Calculated properties

GGA-PBEsol predicts that MnTl2SiS4 in I-42m, #121 (with the lattice vectors of Tl2MnSiSe4) has a largest local spin magnetic moment μ_spin of 4.221 μ_B.
HSE06+D3(BJ) predicts that Ga2Hg2S3Se in R3m, #160 has a calculated lowest direct bandgap of 0.553 eV and a hole eff. mass (directional harmonic avg.) of 0.593 m₀.
WC predicts that Ni2CoAl4 in P4/mmm has a net magnetization of 0.1 μ_B/atom.
SevenNet-l3i5 (machine-learned potential) predicts that Ir3Co3Cr2 in Fmmm, #69 (uniaxially strained by +2.25% along [100]) has a strain energy of 2.003 meV/atom and a σ_uniaxial (tensile > 0) of 2.405 GPa.